Calculated properties

cubic Al$_{2}$Pd (space group Fm-3m, No. 225), Pt-for-Pd substitution (Pt$_{Pd}$), 6.25% Pt-doped by DFT-r2SCAN -> lattice constant a 5.902 Å, mean dopant–neighbour distance over the 8 closest atoms 2.552 Å, volume change per atom -0.012 %
tetragonal CuNiRu$_{2}$ (space group P4/mmm, No. 123), (110) surface plane, slab thickness = 5.4 Å by vdW-DF3-opt2 -> near-Fermi-level density of states (DOS, window half-width ≈ 0.2 eV) 1.605 states/eV per atom
monoclinic Al$_{4}$CuCo$_{3}$ (space group P2/m, No. 10), (110) surface plane, slab thickness = 4.6 Å by PBEsol+SOC (remark: doubtful: it includes the strain energy of another functional's geometry) -> γ$_{surf}$ 1.84 J m⁻²
trigonal Zr$_{2}$C (dizirconium carbide) (space group P-3m1, No. 164), Ti-for-Zr substitution (Ti$_{Zr}$), 25% Ti-doped by DFT-HSE06 -> near-Fermi-level density of states (DOS, window half-width ≈ 0.4 eV) 0.522 states/eV per atom
tetragonal PdRh$_{2}$Sb (space group I4/mmm, No. 139), neutral Sb vacancy (V$_{Sb}$), 32-atom host supercell by DFT-r2SCAN -> average outward displacement of the defect's nearest neighbors -0.094 Å, largest displacement magnitude among host-lattice atoms 0.195 Å
orthorhombic Zr$_{3}$Ge$_{2}$SiN$_{8}$ (space group Imm2, No. 44) by GW (G0W0 from r²SCAN) -> calculated max. energy gap near E$_{F}$ 1.906 eV, calculated energy of the lowest unoccupied state relative to the highest occupied state 1.906 eV
rhombohedral FrIBrCl (space group R3m, No. 160), neutral interstitial F atom (F$_{i}$), 32-atom host supercell by DFT-HSE06 -> calculated max. energy gap near E$_{F}$ 1.980 eV, calculated energy of the lowest unoccupied state relative to the highest occupied state 1.980 eV, total spin magnetic moment of the cell 1 μ_B, largest atomic spin magnetic moment 0.311 μ_B
trigonal W$_{2}$S$_{3}$Se (space group P3m1, No. 156), P-for-Se substitution (P$_{Se}$), site fraction 1/4 by r²SCAN+D3(BJ) -> ΔE$_{sub}$ 1.33 eV
orthorhombic Li$_{2}$SiO$_{3}$ (dilithium metasilicate) (space group Cmc2$_{1}$, No. 36), neutral Si vacancy (V$_{Si}$), 36-atom host supercell by DFT-PBEsol -> total spin magnetic moment of the cell 2 μ_B
D0c AlPt$_{3}$ by r²SCAN-L -> near-Fermi-level density of states (DOS, window half-width ≈ 0.4 eV) 0.537 states/eV per atom
BiTe2 (space group C2/m), sheet, 2 layers by r²SCAN+D3(BJ) -> cleavage energy 0.44 J m⁻²
hexagonal Mn$_{2}$Te$_{3}$ (space group P6$_{3}$/mcm, No. 193), (10-11) surface plane, slab thickness = 8.1 Å by DFT (LDA) -> calculated energy gap 0.00 eV